Calculated properties

With r²SCAN, we obtain for Cs2NaCoC6N6 (space group Fm-3m) (+3.6% biaxial strain in the (001) plane) (remark: doubtful) a harmonic mean of the directional hole effective masses of 5.034 m_0.
Calculations on Na3Ba3Sb2Bi (space group P-62m) ([11-20], [0001] shear strain component = +2.4%) with r²SCAN yield a harmonic mean of the directional hole effective masses of 0.284 m_0, a strain energy of 1.527 meV per atom and a stress in shear of 0.566 GPa.
Calculations on Hf2FePtSb2 (space group I-42d) (under biaxial strain of +2.4% in the (001) plane, other dimensions fixed) with AK13 yield a harmonic mean of the directional hole effective masses of 0.378 m_0.
With vdW-DF-cx, we obtain for C4H4Cl2 (space group P-1) a harmonic mean of the directional hole effective masses of 3.575 m_0.
Calculations on Mg2ZnO3 (space group I4/mmm) (-0.5% biaxial strain parallel to (100)) with GGA-PBEsol (remark: doubtful) yield a harmonic mean of the directional hole effective masses of 0.837 m_0.
Calculations on Cd5Hg3S8 (space group P3m1) (+1.6% biaxial strain parallel to (11-20)) with r²SCAN yield a harmonic mean of the directional hole effective masses of 0.300 m_0, a strain energy of 2.971 meV per atom and a mean biaxial stress (tension positive) of 1.262 GPa.
Calculations on Sn3SiO8 (space group C222) with SG4 yield a harmonic mean of the directional hole effective masses of 3.074 m_0.
Calculations on C10H9BrClNO2 (space group P2_1) (at a pressure of 8 GPa) with rVV10 (remark: doubtful: the cell isn't fully relaxed) yield a harmonic mean of the directional hole effective masses of 2.596 m_0.
Calculations on CO2 (space group Pa-3) with DFT-LDA (remark: doubtful) yield a harmonic mean of the directional hole effective masses of 3.621 m_0.
Calculations on C3H3N7O3 (space group P-1) (under biaxial strain of +1.6% in the (100) plane, other dimensions fixed) with rVV10 (remark: doubtful) yield a harmonic mean of the directional hole effective masses of 4.119 m_0.
With r²SCAN, we obtain for MgCd3SeTe3 (space group R3m) a harmonic mean of the directional hole effective masses of 0.275 m_0, a VRH shear modulus G of 14.61 GPa, a VRH Young's modulus of 39.25 GPa, a C11 of 65.49 GPa and a C12 of 32.00 GPa.
Calculations on Lu3AlO6 (space group Cmc2_1) (+3.6% biaxial strain parallel to (100)) with GGA-PBEsol (remark: doubtful) yield a harmonic mean of the directional hole effective masses of 1.435 m_0.
With OFR2, we obtain for Mg3GaN3 (space group P6_3/mmc) a harmonic mean of the directional hole effective masses of 0.721 m_0.
With r²SCAN, we obtain for LiCdInTe2Se (space group P1) (P1 order with 56% unlike pairs) (remark: doubtful) a harmonic mean of the directional hole effective masses of 0.390 m_0.
Calculations on C14H12N2S4 (space group P-1) (at 2 GPa) with r2SCAN+D3(BJ) yield a harmonic mean of the directional hole effective masses of 2.848 m_0.
With r2SCAN+D3(BJ), we obtain for C6I6 (space group P21/c) a harmonic mean of the directional hole effective masses of 1.587 m_0.
With rev-vdW-DF2, we obtain for ZrMo2S8 (space group P-3m1) a harmonic mean of the directional hole effective masses of 0.677 m_0.
Calculations on orthorhombic antiperovskite Sr3SiO ([010], [001] shear strain component = +2.25%) with r²SCAN yield a harmonic mean of the directional hole effective masses of 0.236 m_0, a strain energy of 1.467 meV per atom and a stress in shear of 0.807 GPa.
Calculations on cubic perovskite strontium stannate with SG4 (remark: doubtful) yield a harmonic mean of the directional hole effective masses of 0.987 m_0.
With GGA-PBEsol, we obtain for ZnBiAlSeTe3 (space group P1) (remark: doubtful) a harmonic mean of the directional hole effective masses of 0.339 m_0.
With GGA-PBEsol, we obtain for SiSn (space group I-4) (-1.6% biaxial strain parallel to (001)) (remark: doubtful: the gap is so narrow that the bands may be inverted) a harmonic mean of the directional hole effective masses of 0.107 m_0.
Calculations on C4Br2F6Te (space group C2/c) with r2SCAN+D3(BJ) yield a harmonic mean of the directional hole effective masses of 2.385 m_0.
Calculations on C28H12F4N4O2S2 (space group P-1) (at a pressure of 1 GPa) with DFT-LDA (remark: doubtful: the gap is so narrow that the bands may be inverted) yield a harmonic mean of the directional hole effective masses of 1.082 m_0.
Calculations on ScAgSe2 (space group P-3m1) (+0.75% biaxial strain parallel to (10-10)) with GGA-PBEsol yield a harmonic mean of the directional hole effective masses of 0.239 m_0, a strain energy of 0.757 meV per atom and a mean biaxial stress (tension positive) of 0.870 GPa.